{"formula": "Ga₄Ni₃RuY₂", "sg": "P4̄m2, no. 115", "case": "neutral vacancy on the Ga sublattice (site 1 of 3), 30 atoms/cell", "xc": "r²SCAN", "mean outward NN displacement Δr around the defect [Å]": -0.767, "maximum host-atom displacement [Å]": 0.770}
{"formula": "AsCsZn", "sg": "P6̄m2, no. 187", "case": "neutral vacancy on the Cs sublattice, 36 atoms/cell", "xc": "r²SCAN", "mean outward NN displacement Δr around the defect [Å]": -0.026, "maximum host-atom displacement [Å]": 0.187}
{"formula": "Bi₂Ni₃Se₂", "sg": "I2₁3, no. 199", "case": "neutral vacancy on the Se sublattice, 28 atoms/cell", "xc": "r²SCAN", "mean outward NN displacement Δr around the defect [Å]": -0.108, "maximum host-atom displacement [Å]": 0.233}
{"formula": "Fe₂Mg", "sg": "P6₃/mmc, no. 194", "case": "neutral vacancy on the Mg sublattice, 36 atoms/cell", "xc": "r²SCAN", "mean outward NN displacement Δr around the defect [Å]": -0.001, "maximum host-atom displacement [Å]": 0.061}